La5PbSi2O (space group P4/ncc) was studied in r²SCAN, where its volume per atom equals 29 Å3/atom.
Within r²SCAN, BaAu₂NbS₄ (space group P1̄) is found to have a volume per atom of 25 Å3/atom.
MnZn₂ (space group P6/mmm) was studied in r²SCAN, where its volume per atom equals 14 Å3/atom.
Na2MgS2 (space group Ibam) was studied in HSE06, where its volume per atom equals 23 Å3/atom.
CuFeRh2O5 (space group Cmcm) was studied in r2SCAN+U, where its volume per atom equals 10 Å3/atom.
Ba₃Mo₂As₄ (space group P4̄3m) was studied in r²SCAN, where its volume per atom equals 31 Å3/atom.
Within r2SCAN+rVV10, Mg₂Al₂Se₅ (space group P3̄m1) is found to have a volume per atom of 23 Å3/atom.
Within r²SCAN, Cs₂CaTe₂ (space group Ibam) is found to have a volume per atom of 51 Å3/atom.
YRuGaSb₃ (space group P1) (non-spin-polarized) was studied in r2SCAN+rVV10, where its volume per atom equals 25 Å3/atom.
InSe (space group I41/a) was studied in r2SCAN+rVV10, where its volume per atom equals 32 Å3/atom.
Within r2SCAN+rVV10, Sb(BF₄)F₄ (space group Cmcm) is found to have a volume per atom of 13 Å3/atom.
Bi₂Mg₉Te₆ (space group I2₁3) was studied in r2SCAN+rVV10, where its volume per atom equals 32 Å3/atom.